First-principles data

At the B2GP-PLYP-D3(BJ)//ωB97X-D3(BJ) level, the gas-phase dissociative electron attachment e⁻ + Pd(hfac)2 → Pd(hfac) + hfac⁻ (hfac: hexafluoroacetylacetonato) (remark: not checked against measurements) shows a thermochemical threshold Eth(0 K) of -0.50 eV.

At the r²SCAN+rVV10 level, BuNH2 adsorbed on W(110), with half a layer of O in threefold hollows (2×1) (non-dissociative adsorption, θ = 0.88 nm⁻²) shows a shortest adsorbate–surface N–W distance of 2.32 angstrom, a largest change in C-N bond length on adsorption of 0.033 angstrom and a maximum adsorption-induced C–C bond length change of -0.016 angstrom.

At the HSE06 on r²SCAN geometries level, an O atom (bonded to 1 In and 2 Zn; 3.71 Å from the defect) at interstitial H (charge -1; as a hydroxyl; nearest metals Zn at 2.5 Å, Zn at 2.5 Å, Zn at 3.2 Å, Ga at 3.6 Å and In at 3.6 Å) in low-density amorphous structure of InGaZnO4 at 4.75 grams per cubic centimetre (remark: such values missed their lab check; a learned potential made the glass; metals trap two of the electrons, and in HSE06 such forms are almost never as stable as charge +1) shows a C_Q(¹⁷O) of 4.84 MHz.

At the r²SCAN+rVV10 level, GaMe3 adsorbed on bare β-Mo2N(001) (non-dissociative adsorption, θ = 0.69 nm⁻²) (remark: the surface is metastable, as it has a lower form) shows a shortest adsorbate–surface Ga–Mo distance of 2.62 angstrom, a shortest adsorbate–surface C–Mo distance of 2.45 angstrom, a largest change in Ga-C bond length on adsorption of 0.167 angstrom and a largest change in C-H bond length on adsorption of 0.024 angstrom.

According to ωB97M-V//r²SCAN+rVV10, the reaction O-[C3H9Si]* + HfCp(NMe2)3 → O-Hf(C5H5)(NMe2)2* + [C3H9Si]NMe2 (HfCp(NMe2)3 = (cyclopentadienyl)tris(dimethylamido)hafnium) at a full inhibitor layer of (dimethylamino)trimethylsilane (bound by SiMe3(NMe2) + H* → SiC3H9* + C2H7N; 2.5 per nm²) on amorphous HfO2 with 6.7 OH per nm² (1.19 nm² cell) (remark: not checked against measurements; one patch of a glass that a learned potential made; other bonds change too) has a ΔEr for forming the adsorbed products from the non-interacting reactants of 0.06 eV.

According to harmonic transition-state theory on rev-vdW-DF2, CH3C(O)CHC(CH2)O(ads) → CH3C(O)CHCCH2(ads) + O(ads) on Al3Sc(111) with mixed Al/Sc termination (remark: this method missed its lab check on barriers) has a log₁₀ of the forward rate constant kf (s⁻¹) at 200 °C of 7.8, a log₁₀ of the forward rate constant kf (s⁻¹) at 300 °C of 8.5, a log₁₀ of the forward rate constant kf (s⁻¹) at 400 °C of 9.1 and a lg(k_rev/s⁻¹) at 300 °C, site-normalised, unit coverages of -4.5.

At the HSE06 on r²SCAN geometries level, interstitial Ru in a-SiCN:H with 39 at.% H (defect charge 0, ensemble average over cells) (remark: not checked against measurements; the glass is a bond-switching model; an electronic state is unsure; a saddle is unconfirmed; a lower path may be missing) shows a barrier for 10 Å migration out of its deepest site of 3.43 eV.

According to harmonic transition-state theory on r²SCAN+rVV10//rev-vdW-DF2, the reaction Ru(C6H6)(chd)* → Ru(cyclo[CH2CHCHCHCHCH])(C6H6)* + H* on Ru(10-15) (chd: 1,3-cyclohexadiene) (remark: the same calculation in rev-vdW-DF2 missed its lab check on barriers; DFT didn't follow the whole path) has a log₁₀ of the forward rate constant kf (s⁻¹) at 200 °C of 8.8, a log₁₀ of the forward rate constant kf (s⁻¹) at 300 °C of 9.5, a log₁₀ of the forward rate constant kf (s⁻¹) at 400 °C of 9.9, a lg(k_rev/s⁻¹) at 300 °C, site-normalised, unit coverages of -9.7 and a log10 γ at 300 °C, γ = reaction probability per gas-surface collision of 0.0.

At the r²SCAN+rVV10 level, the reaction Si-O + HF → Si-F + H-O of one molecule with one Si-O bond in a-SiO2 with OH:Si = 1:6 (Si36O75H6 cell) (lowest among the bonds of this kind examined) (remark: this method missed its lab check on reaction energies; the glass is a bond-switching model) shows an E(product) − E(empty glass) − E(free molecule) of -0.83 eV.

According to LAK on r²SCAN geometries, a Zn atom (neighbours O at 1.93, 1.95 and 2.07 Å; H at 1.77 Å; nearest metal Zn at 2.96 Å; 1.77 Å from the defect) at an O vacancy holding one H (charge +1; as H on metal; the missing O was bonded to 3 In and 1 Zn; nearest metals Zn at 2.0 Å, In at 2.1 Å, In at 2.2 Å, In at 2.7 Å and Zn at 2.8 Å) in amorphous In-Zn mixed oxide with a molar In-to-Zn ratio of 1:3 (remark: such values missed their lab check; a learned potential made the glass) has a ⁶⁷Zn quadrupole coupling C_Q (eQV_zz/h) of 24.7 MHz and an asymmetry parameter η of the electric field gradient tensor of 0.66.

At the r²SCAN+rVV10 level, the reaction O-H* + Hf(MeCp)2Me(OMe) → O-Hf(MeCp)2(OMe)* + CH4 (first ligand exchange) on hydroxylated α-Al2O3(0001) with 15.3 bridging OH/nm² (slab model with a 1.37 nm² lateral cell) shows a net charge of the reacting H atom from Bader analysis of the transition state of 0.42 e, a net charge of the reacting Hf atom from Bader analysis of the transition state of 2.39 e and a net charge of the reacting C atom from Bader analysis of the transition state of -0.41 e.

According to r²SCAN+rVV10, the reaction O-H* + Si2H6 → O-SiH2(SiH3)* + H2 (first ligand exchange) on a-SiO2 surface with an areal OH density of 4.1 × 10¹⁴ cm⁻² (simulation box cross-sectional area: 1.45 nm2) (remark: one patch of a glass that a learned potential made) has a lower bound for the imaginary frequency ν‡ at the saddle point of 919 1/cm.